diamond cubic Si [Fd-3m], Rh substitutional (Rh(Si)), neutral charge state, 1 unpaired electron, defect concentration 1 × 10²⁰ cm⁻³ by HSE06 (partly with r²SCAN force constants) + T-matrix and Boltzmann transport (remark: the same calculation in r2SCAN missed its lab check; leaves out scattering by the defect's spin or reorientation; rough, as its electronic state depends on the k-points) -> mean phonon-defect scattering rate from the mass change alone (1 THz) 0.21 ns⁻¹, mean phonon-defect scattering rate from the mass change alone (1.5 THz) 1.4 ns⁻¹, mean phonon-defect scattering rate from the mass change alone (2 THz) 6.9 ns⁻¹, mean phonon-defect scattering rate from the mass change alone (3 THz) 210 ns⁻¹, mean phonon-defect scattering rate from the mass change alone (4 THz) 92 ns⁻¹, mean phonon-defect scattering rate from the mass change alone (6 THz) 55 ns⁻¹
wurtzite AlN [P63mc], Zr on Al's site, charge -1, 2 unpaired electrons, no free-carrier scattering, 1e20 defects/cm³ by r²SCAN + T-matrix and Boltzmann transport (remark: this method missed its lab check on dopants that give free carriers; leaves out scattering by the defect's spin or reorientation) -> mean phonon-defect scattering rate from the mass change alone (2 THz) 0.81 ns⁻¹, mean phonon-defect scattering rate from the mass change alone (3 THz) 6.0 ns⁻¹, mean phonon-defect scattering rate from the mass change alone (4 THz) 38 ns⁻¹, mean phonon-defect scattering rate from the mass change alone (6 THz) 200 ns⁻¹, mean phonon-defect scattering rate from the mass change alone (8 THz) 60 ns⁻¹, mean phonon-defect scattering rate from the mass change alone (12 THz) 63 ns⁻¹